## Ga5PAs2Sb2 (I-4m2)
GGA-PBEsol results
remark: doubtful: the gap is so narrow that the bands may be crossed or inverted
calculated direct band gap: 0.057 eV